When PtGeSe (space group P2_1/c, monoclinic) is calculated with HSE06 hybrid DFT, the theoretical lowest direct bandgap is 0.92 eV, the theoretical E_g^SOC is 0.34 eV and the theoretical direct band gap with SOC is 0.91 eV.
We ran r2SCAN+rVV10 on Bi2CuScSe5 (space group Cmc2_1, orthorhombic) and found that its Sc quadrupolar coupling magnitude is 4.20 MHz and its highest ν_NQR(Sc) is 0.877 MHz.
We ran r2SCAN meta-GGA on Ba12Pt2Au5 (space group C2/m, monoclinic) and found that its saturation magnetisation μ_0M_s is 0.011 T and its spin polarization at E_F is 1 %.
When Ca6P2N (space group P2_1/c, monoclinic) is calculated with r2SCAN+rVV10, the intraband plasma frequency is 0.25 eV, the root-mean-square Fermi velocity is 1.43 ×10⁵ m/s, the minimum plasma frequency is 0.22 eV, the largest principal plasma frequency is 0.29 eV, the best-axis ρλ is 981 ×10⁻¹⁶ Ω m² and the transport spin polarization is 100 %.
When MgZrAl2 (space group P4/mmm, tetragonal) is calculated with r2SCAN meta-GGA, the real dielectric function ε_1(633 nm) is 7.0 and the imaginary relative permittivity (2nk) at 633 nm is 24.
When Co3Rh2Pt2 (space group C2/m, monoclinic) is calculated with r2SCAN meta-GGA, the mean Co Bader volume is 10.3 Å³, the mean Rh Bader volume is 14.0 Å³ and the mean Pt Bader volume is 16.7 Å³.
When KBrF2 (space group R-3m, rhombohedral) is calculated with r2SCAN meta-GGA, the Br quadrupolar coupling magnitude is 1125 MHz, the highest ν_NQR(Br) is 563 MHz, the V_zz at the F nucleus is 19.3 ×10²¹ V/m² and the F quadrupolar asymmetry parameter η_Q is 0.00.
When KBa3BiO6 (space group R-3c, rhombohedral) is calculated with r2SCAN shifted to the HSE06 gap, the ordinary refractive index at 589 nm is 2.03 and the n (E ∥ c, λ = 589 nm) is 2.01.
We ran r2SCAN meta-GGA on Ir4Zn3Ga (space group I4/mmm) and found that its B_0 is 237 GPa.
When MgTiPt2Sb2 (space group I-42d, tetragonal) is calculated with r2SCAN meta-GGA, the B_0 is 127 GPa.
We ran r2SCAN meta-GGA on Zr7Ag (space group Fm-3m) and found that its mean Zr Bader volume is 21.9 Å³ and its mean Ag Bader volume is 25.5 Å³.
When FeRh9Zn2 (space group P4/mmm, tetragonal) is calculated with r2SCAN meta-GGA, the magnetic moment is 0.40 Bohr magnetons per atom.